Calculated properties

AlN, complex formed by a zirconium dopant on an aluminum site and a hafnium dopant on an aluminum site, charge +1, spin 1/2, about C1 symmetry, nucleus: Al with 4 N at 1.88 to 1.90 Å, 5.43 Å from the atom with the most spin, mean of 2 alike
functional: r2SCAN on HSE06 geometries
²⁷Al CQ: 2.44 MHz
net spin within the atom's Voronoi cell: 0.004 electrons

α-Al2O3 [R-3c], Hf on Al's site next to Hf on Al's site, charge 0, spin 1, about Ci symmetry, nucleus: Al with 6 O at 1.77 to 2.03 Å, 3.32 Å from the atom with the most spin, mean of 2 alike
functional: HSE06 hybrid DFT
remark: the ground state is unsure
²⁷Al CQ: -7.96 MHz
η_EFG: 0.35
net spin within the atom's Voronoi cell: 0.006 electrons
Ns↑ − Ns↓ in the atom's PAW sphere: 0.003 electrons
atomic p spin population ρp (PAW sphere): 0.003 electrons
atomic d spin population ρd (PAW sphere): 0.001 electrons